| Formula | Space group | System | Theory | Theoretical energy band gap [eV] | measured |
|---|---|---|---|---|---|
| ZrTiSn2Se2 | P4mm | - | HSEsol | 0.0 | - |
| SnVS2Se2 | P-3m1 | - | rVV10 | 0.0 | - |
| TiPt2S2Se4 | P3m1 | - | vdW-DF3-opt1 | 0.0 | - |
| RuNi2Ga | P4/mmm | lattice parameters set to FeNi2Ga values | GGA-PBEsol | 0.0 | - |
| Ga2AlP3 | Cm | ordered Cm structure with 44% unlike-atom pairs | GGA-PBEsol | 1.4 | - |
| YGe | P6_3/mmc | hexagonal wurtzite as starting point | vdW-DF3-opt1 | 0.0 | YGe (Cmcm): band gap = 0 eV (metallic, no gap) |
| ordered Sn3Te0.5Se0.5 | Pmm2 | - | DFT-LDA | 0.0 | - |
| V5C3P2 | R-3m | - | SOGGA | 0.0 | - |
| Pb6SSeTe4 | Cm | - | AM05 | 0.6 | - |
| ZnPbSSe | R3m | - | MS2 | 0.0 | - |
| C20H28S4 | P-1 | - | SCC-DFTB+LJ (tight binding) | 1.5 | - |
| Fe2PtAu3Ir2 | Pmmm | -0.8% isotropic strain within the (010) plane | r²SCAN | 0.0 | - |
| Ba2Pd6GaAs | R-3m | uniaxial strain ε = -1.5% along [0001] | r²SCAN | 0.0 | - |
| P2O2Te | I4/mmm | - | HSE12 | 0.0 | - |
| Co2RhAl4 | R-3m | - | GGA-PBEsol | 0.0 | - |
| MgSc2CSn | P4/mmm | - | HSE | 0.0 | - |